rev-vdW-DF2 gives atomic F adsorbed on N-terminated ε-TaN(10-11) (remark: this method missed its lab check) an adsorption energy (negative if bound) of -6.26 eV and a formation energy (against HF(g) and H2(g)) of -2.37 eV.

r²SCAN+rVV10 gives Hf(OiPr)4 adsorbed on bare TiN(100) (coverage 0.56 per nm², intact) (remark: this method missed its lab check; counts from the monomer, though the vapour can be largely dimers) an adsorption energy (negative if bound) of -4.08 eV.

ωB97M-V//r²SCAN+rVV10 gives HCHO/α-quartz SiO2(0001), geminal silanol density 9.7 nm⁻² (intact molecule, surface coverage 0.70 nm^-2) (remark: the same calculation in r2SCAN+rVV10 missed its lab check; at best metastable, as a reacted form is lower in r2SCAN+rVV10) an adsorption energy (negative if bound) of -0.37 eV.

rev-vdW-DF2 gives AlBrI2 on the Al-terminated (110) surface of Al3Ti (remark: this method missed its lab check) an adsorption energy (negative if bound) of -2.37 eV and a formation energy (against Al(s), HBr(g), HI(g) and H2(g)) of -5.17 eV.

ωB97M-V//r²SCAN+rVV10 gives hexafluorobutadiene adsorbed on AlN(0001), with NH2 on three in four of the top Al atoms and NH3 on the rest (intact molecule, surface coverage 1.00 nm^-2) (remark: not checked against measurements; the slab has an unscreened polarization field; at best metastable, as a reacted form is lower in r2SCAN+rVV10) an adsorption energy (negative if bound) of -0.48 eV.

rev-vdW-DF2 predicts that MoCl5 on Si-terminated tetragonal MoSi2(112) with 16.9 preadsorbed Si atoms/nm² (surface cell area 1.24 nm²) (remark: this method missed its lab check on clean surfaces; the surface itself rearranges; the layer rearranges into a lower form than its reference; the layer has a lower arrangement that the search missed) has an adsorption energy (negative if bound) of -3.11 eV.

r²SCAN+rVV10 predicts that CF3COOH adsorbed on Cl-terminated Si(100)-(2×1) with one Cl per dimer atom (intact molecule, surface coverage 0.85 nm^-2) (remark: not checked against measurements; at best metastable, as a reacted form is lower in r2SCAN+rVV10) has an adsorption energy (negative if bound) of -0.30 eV.

RPBE//rev-vdW-DF2 gives atomic F adsorbed on Al-terminated RuAl(100) precovered with 9.3 Al per nm² (1.07 nm² cell) (remark: the same calculation in rev-vdW-DF2 missed its lab check on clean surfaces) an adsorption energy (negative if bound) of -5.14 eV and a change in adsorption energy from the clean surface (positive if weaker) of 0.42 eV.

r²SCAN+rVV10//rev-vdW-DF2 gives Al(Me-amd)(CH3)2 adsorbed on Ru(10-15) (Me-amd: N,N'-dimethylacetamidinate) (remark: the same calculation in rev-vdW-DF2 missed its lab check; some starts fell apart, so it may be short-lived) an adsorption energy (negative if bound) of -3.58 eV and a formation energy (against Al(s), CH4(g), NH3(g) and H2(g)) of 1.67 eV.

optB88-vdW//rev-vdW-DF2 gives SiF4 adsorbed on Ni/Si-terminated NiSi(111) (remark: the same calculation in rev-vdW-DF2 missed its lab check) an adsorption energy (negative if bound) of -0.30 eV and a formation energy (against HF(g), SiH4(g) and H2(g)) of -5.66 eV.

RPA@PBEsol//r²SCAN+rVV10 predicts that MeOH adsorbed on amorphous HfO2 with 6.7 OH per nm² (intact molecule, surface coverage 0.84 nm^-2) (remark: not checked against measurements; one small patch, and a learned potential made the glass) has an adsorption energy (negative if bound) of -0.93 eV.

r²SCAN+rVV10 gives HfCl4/a-Al2O3, clean amorphous surface (intact molecule, surface coverage 0.90 nm^-2) (remark: not checked against measurements; one small patch, and a learned potential made the glass; at best metastable, as a reacted form is lower in r2SCAN+rVV10) an adsorption energy (negative if bound) of -3.08 eV.

ωB97M-V//r²SCAN+rVV10 predicts that Ti(NMe2)4 adsorbed on amorphous Si3N4 with 4.3 NH2 and 4.3 NH per nm² (coverage 0.86 per nm², intact) (remark: not checked against measurements; partly dissociated, with a bond stretched by over 18%; one small patch, and a learned potential made the glass; the surface is metastable, as it has a lower form; a bond of the surface opens) has an adsorption energy (negative if bound) of -1.25 eV.

optB88-vdW//rev-vdW-DF2 gives H2 on C6H6-precovered Mo(110) (1.1 C6H6/nm²) (surface cell area 1.75 nm²) (remark: the same calculation in rev-vdW-DF2 missed its lab check on clean surfaces) an adsorption energy (negative if bound) of -0.35 eV.

rev-vdW-DF2//r²SCAN+rVV10 predicts that W(NtBu)2(NMe2)2 adsorbed on hydroxylated anatase TiO2(001), with 4.7 terminal OH per nm² (coverage 0.39 per nm², intact) (remark: not checked against measurements; the real surface's reconstruction is left out) has an adsorption energy (negative if bound) of -1.21 eV.

r²SCAN+rVV10 gives adsorption structure of HfCl4 on bare, non-hydroxylated m-ZrO2(-111) (intact molecule, surface coverage 0.75 nm^-2) (remark: not checked against measurements; partly dissociated, with a bond stretched by over 18%) an adsorption energy (negative if bound) of -3.42 eV.

r²SCAN+rVV10 predicts that HfCp2Cl2 adsorbed on bare Cu2O(111) (intact molecule, surface coverage 0.81 nm^-2) (remark: not checked against measurements; partly dissociated, with a bond stretched by over 18%) has an adsorption energy (negative if bound) of -2.83 eV.

r²SCAN+rVV10 predicts that CF4 on W(110) precovered with 0.5 ML O in threefold hollow sites, (2×1) cell (intact molecule, surface coverage 0.88 nm^-2) (remark: not checked against measurements) has an adsorption energy (negative if bound) of -0.26 eV.

RPBE//rev-vdW-DF2 gives the CH3CH(CH3)CH3 adsorbate on the mixed molybdenum/nitrogen termination of beta-Mo2N(001) (remark: the same calculation in rev-vdW-DF2 missed its lab check) an adsorption energy (negative if bound) of 0.28 eV and a formation energy (against CH4(g) and H2(g)) of 2.65 eV.

vdW-DF2 predicts that MeSH adsorbed on Co(0001), with a full layer of H in fcc hollows (intact molecule, surface coverage 1.19 nm^-2) (remark: not checked against measurements) has an adsorption energy (negative if bound) of -0.27 eV.

ωB97M-V//r²SCAN+rVV10 predicts that H2 adsorption on clean P6_3mc ZnO(10-10) (intact molecule, surface coverage 0.75 nm^-2) has an adsorption energy (negative if bound) of -0.20 eV.

r²SCAN+rVV10//rev-vdW-DF2 gives cyclo[C(CH3)CH2CH2CH2CH] adsorbed on Si-terminated ZrSi2(021) (axes c < a < b) (remark: the same calculation in rev-vdW-DF2 missed its lab check) an adsorption energy (negative if bound) of -1.24 eV and a formation energy (against CH4(g) and H2(g)) of 4.70 eV.

r²SCAN+rVV10//rev-vdW-DF2 predicts that Hhfac adsorbed on Rh(211) (Hhfac: hexafluoroacetylacetone (enol)) (remark: the same calculation in rev-vdW-DF2 missed its lab check; the slab's lower magnetic state isn't used) has an adsorption energy (negative if bound) of -2.77 eV and a formation energy (against H2O(g), CH4(g), HF(g) and H2(g)) of 7.79 eV.

vdW-DF2 gives atomic F adsorbed on Cu(100), with half a layer of Cl in fourfold hollows (c(2×2)) (at an adsorbate coverage of 0.99 per square nanometre) (remark: not checked against measurements) an adsorption energy (negative if bound) of -3.23 eV and an adsorption energy (against half a free F2 molecule) of -2.32 eV.

RPBE-D3//r²SCAN+rVV10 gives atomic N adsorbed on GaN(0001), with OH on three in four of the top Ga atoms and H2O on the rest (coverage 0.95 per nm²) (remark: not checked against measurements; the slab has an unscreened polarization field; the surface is metastable, as it has a lower form; at best metastable, as a reacted form is lower in r2SCAN+rVV10; a bond of the surface opens) an adsorption energy (negative if bound) of -1.05 eV and an adsorption energy (against half a free N2 molecule) of 4.01 eV.

ωB97M-V//r²SCAN+rVV10 predicts that EtCOOH adsorbed on bare Ge(100), with buckled dimers (p(2×2)) (intact molecule, surface coverage 0.78 nm^-2) (remark: the same calculation in r2SCAN+rVV10 missed its lab check) has an adsorption energy (negative if bound) of -1.08 eV.

rev-vdW-DF2//r²SCAN+rVV10 gives TiCl4 adsorbed on fluorinated MgO(111), with 13.1 bridging F per nm² (intact molecule, surface coverage 1.09 nm^-2) (remark: not checked against measurements) an adsorption energy (negative if bound) of -0.29 eV.

rev-vdW-DF2 gives Co(acac)2 adsorbed on Al/Co-terminated CoAl(110) precovered with 5.0 CH3 per nm² (1.6 nm² cell, acac: acetylacetonate) (remark: this method missed its lab check on clean surfaces) an adsorption energy (negative if bound) of -1.03 eV.

r²SCAN+rVV10 predicts that atomic O adsorbed on a free monolayer of h-BN (coverage 0.74 per nm²) (remark: not checked against measurements) has an adsorption energy (negative if bound) of -1.61 eV and an adsorption energy (against half a free O2 molecule) of 1.22 eV.

optB88-vdW//rev-vdW-DF2 predicts that SiH2I2 adsorbed on Si-terminated MnP-type RhSi(011) (axes b < a < c) (remark: the same calculation in rev-vdW-DF2 missed its lab check; some starts fell apart, so it may be short-lived) has an adsorption energy (negative if bound) of -0.83 eV and a formation energy (against HI(g), SiH4(g) and H2(g)) of -2.19 eV.

rev-vdW-DF2//r²SCAN+rVV10 gives B2H6 adsorbed on Si0.5Ge0.5(100)-(2×1), with one Cl on each dimer atom (coverage 0.82 per nm², intact) (remark: not checked against measurements; one random arrangement of the alloy) an adsorption energy (negative if bound) of -0.18 eV.

RPBE-D3//r²SCAN+rVV10 predicts that Hf(NMe2)4 adsorbed on bare α-MoO3(010) (coverage 0.77 per nm², intact) (remark: not checked against measurements; the gap nearly closes, so it's sensitive to the cell and method) has an adsorption energy (negative if bound) of -1.55 eV.